Calculated properties

compound  system  functional  remark  d(W–O) [Å]  shortest W–W bond length [Å]  largest bond length d(W–W) [Å]  interatomic distance of the W-N bond (substrate to adsorbate) [Å]
half-monolayer (2×1) phase of O in triply coordinated sites on W(110)  surface W atom (bonded to O and 10 W, and to N of the adsorbate; 1.0 Å below the adsorbate-free surface's top heavy atom; one of 2 alike) beside the adsorbed product of the step Hf(NMe2)4 → Hf(NMe2)3* + NMe2*, coverage 0.88 per nm²  r2SCAN+rVV10  the product may have lower forms  2.21  2.61  3.35  2.41